Simulation summary

[derived from diffusion Monte Carlo on cohesion (with LDA's fixed nodes) and from the RPA on formation and cohesion (on r²SCAN's orbitals)] alpha-AlF₃ in R3̄c: cohesive energy missed by the RPA = 0.27 eV atom⁻¹
[derived from diffusion Monte Carlo on cohesion (with LDA's fixed nodes) and from the RPA on formation and cohesion (on r²SCAN's orbitals)] stishovite (SiO2) in P42/mnm: cohesive energy missed by the RPA = 0.30 eV atom⁻¹
[derived from diffusion Monte Carlo on cohesion (with LDA's fixed nodes) and from the RPA on formation and cohesion (on r²SCAN's orbitals)] B3 BeTe: cohesive energy missed by the RPA = 0.12 eV atom⁻¹
[derived from diffusion Monte Carlo on cohesion (with LDA's fixed nodes) and from the RPA on formation and cohesion (on r²SCAN's orbitals)] SrSiN₂ in P2₁/c: cohesive energy missed by the RPA = 0.20 eV atom⁻¹
[derived from diffusion Monte Carlo on cohesion (with LDA's fixed nodes) and from the RPA on formation and cohesion (on r²SCAN's orbitals)] MgB₂C₃ in C2/c: cohesive energy missed by the RPA = 0.39 eV atom⁻¹
[derived from diffusion Monte Carlo on cohesion (with LDA's fixed nodes) and from the RPA on formation and cohesion (on r²SCAN's orbitals)] chalcopyrite-type LiPN₂: cohesive energy missed by the RPA = 0.20 eV atom⁻¹
[derived from diffusion Monte Carlo on cohesion (with LDA's fixed nodes) and from the RPA on formation and cohesion (on r²SCAN's orbitals)] Al3SiBC4 in R3m: cohesive energy missed by the RPA = 0.39 eV atom⁻¹
[derived from diffusion Monte Carlo on cohesion (with LDA's fixed nodes) and from the RPA on formation and cohesion (on r²SCAN's orbitals)] SO₂F₂ in Fmm2: cohesive energy missed by the RPA = 0.29 eV atom⁻¹
[derived from diffusion Monte Carlo on cohesion (with LDA's fixed nodes) and from the RPA on formation and cohesion (on r²SCAN's orbitals)] Al4(P2S6)3 in C2: cohesive energy missed by the RPA = 0.14 eV atom⁻¹
[derived from diffusion Monte Carlo on cohesion (with LDA's fixed nodes) and from the RPA on formation and cohesion (on r²SCAN's orbitals)] MgAs₂O₆ in P3̄1m: cohesive energy missed by the RPA = 0.20 eV atom⁻¹
[derived from diffusion Monte Carlo on cohesion (with LDA's fixed nodes) and from the RPA on formation and cohesion (on r²SCAN's orbitals)] Ca2C3 in C2/m: cohesive energy missed by the RPA = 0.35 eV atom⁻¹
[derived from diffusion Monte Carlo on cohesion (with LDA's fixed nodes) and from the RPA on formation and cohesion (on r²SCAN's orbitals)] Mg₂OF₂ in R3̄m: cohesive energy missed by the RPA = 0.18 eV atom⁻¹
[derived from diffusion Monte Carlo on cohesion (with LDA's fixed nodes) and from the RPA on formation and cohesion (on r²SCAN's orbitals)] calcite-type AlBO₃: cohesive energy missed by the RPA = 0.34 eV atom⁻¹
[derived from diffusion Monte Carlo on cohesion (with LDA's fixed nodes) and from the RPA on formation and cohesion (on r²SCAN's orbitals)] SiOS in I2₁2₁2₁: cohesive energy missed by the RPA = 0.24 eV atom⁻¹
[derived from diffusion Monte Carlo on cohesion (with LDA's fixed nodes) and from the RPA on formation and cohesion (on r²SCAN's orbitals)] MgB2C2 in Pbcn: cohesive energy missed by the RPA = 0.38 eV atom⁻¹
[derived from diffusion Monte Carlo on cohesion (with LDA's fixed nodes) and from the RPA on formation and cohesion (on r²SCAN's orbitals)] chalcopyrite MgSiAs2 in I-42d: cohesive energy missed by the RPA = 0.13 eV atom⁻¹
[derived from diffusion Monte Carlo on cohesion (with LDA's fixed nodes) and from the RPA on formation and cohesion (on r²SCAN's orbitals)] MgAl₁₀O₁₆ in R3m: cohesive energy missed by the RPA = 0.28 eV atom⁻¹
[derived from diffusion Monte Carlo on cohesion (with LDA's fixed nodes) and from the RPA on formation and cohesion (on r²SCAN's orbitals)] anti-Ruddlesden–Popper Ca4As2O in I4/mmm: cohesive energy missed by the RPA = 0.27 eV atom⁻¹
[derived from diffusion Monte Carlo on cohesion (with LDA's fixed nodes) and from the RPA on formation and cohesion (on r²SCAN's orbitals)] kappa-Al₂O₃: cohesive energy missed by the RPA = 0.31 eV atom⁻¹
[derived from diffusion Monte Carlo on cohesion (with LDA's fixed nodes) and from the RPA on formation and cohesion (on r²SCAN's orbitals)] B₂₄C₃O₂ in Cm: cohesive energy missed by the RPA = 0.42 eV atom⁻¹
[derived from diffusion Monte Carlo on cohesion (with LDA's fixed nodes) and from the RPA on formation and cohesion (on r²SCAN's orbitals)] Ba₃(PO₄)₂ in R3̄m: cohesive energy missed by the RPA = 0.27 eV atom⁻¹
[derived from diffusion Monte Carlo on cohesion (with LDA's fixed nodes) and from the RPA on formation and cohesion (on r²SCAN's orbitals)] CO2 in P42/mnm: cohesive energy missed by the RPA = 0.35 eV atom⁻¹
[derived from diffusion Monte Carlo on cohesion (with LDA's fixed nodes) and from the RPA on formation and cohesion (on r²SCAN's orbitals)] Be₄Al₄C₅ in P3̄m1: cohesive energy missed by the RPA = 0.27 eV atom⁻¹
[derived from diffusion Monte Carlo on cohesion (with LDA's fixed nodes) and from the RPA on formation and cohesion (on r²SCAN's orbitals)] Ca₂TeBr₂ in P3̄m1: cohesive energy missed by the RPA = 0.33 eV atom⁻¹
[derived from diffusion Monte Carlo on cohesion (with LDA's fixed nodes) and from the RPA on formation and cohesion (on r²SCAN's orbitals)] SrSb2B2O7 in R32: cohesive energy missed by the RPA = 0.23 eV atom⁻¹
[derived from diffusion Monte Carlo on cohesion (with LDA's fixed nodes) and from the RPA on formation and cohesion (on r²SCAN's orbitals)] low-cristobalite AlPO₄: cohesive energy missed by the RPA = 0.32 eV atom⁻¹
[derived from diffusion Monte Carlo on cohesion (with LDA's fixed nodes) and from the RPA on formation and cohesion (on r²SCAN's orbitals)] cubic SrF2 in Fm-3m: cohesive energy missed by the RPA = 0.22 eV atom⁻¹
[derived from diffusion Monte Carlo on cohesion (with LDA's fixed nodes) and from the RPA on formation and cohesion (on r²SCAN's orbitals)] Al4Si4C7 in R-3m: cohesive energy missed by the RPA = 0.38 eV atom⁻¹
[derived from diffusion Monte Carlo on cohesion (with LDA's fixed nodes) and from the RPA on formation and cohesion (on r²SCAN's orbitals)] orthorhombic MgSiO₃ perovskite: cohesive energy missed by the RPA = 0.26 eV atom⁻¹
[derived from diffusion Monte Carlo on cohesion (with LDA's fixed nodes) and from the RPA on formation and cohesion (on r²SCAN's orbitals)] BeAs₂O₆ in C2: cohesive energy missed by the RPA = 0.22 eV atom⁻¹
[derived from diffusion Monte Carlo on cohesion (with LDA's fixed nodes) and from the RPA on formation and cohesion (on r²SCAN's orbitals)] MgSi2B12 in Cmc21: cohesive energy missed by the RPA = 0.37 eV atom⁻¹
[derived from diffusion Monte Carlo on cohesion (with LDA's fixed nodes) and from the RPA on formation and cohesion (on r²SCAN's orbitals)] SiB₅C in C2/m: cohesive energy missed by the RPA = 0.41 eV atom⁻¹